Simulation summary

We ran DFT (LDA) on SnGeSi6 (R3m) (at 3 GPa) and found that its lowest zone-center optical phonon frequency (negative if imaginary) is 71.68 1/cm.

We ran DFT-PBE on cadmium antimonide (CdSb) (P6$_{3}$/mmc, No. 194) and found that its N(E) within ~0.2 eV of E$_{F}$ is 0.503 states/eV per atom, its average v$_{F}$ is 9.547 10⁵ m/s and its relative energy E$_{rel}$ (reference: Pbca structure) is 159.6 meV/atom.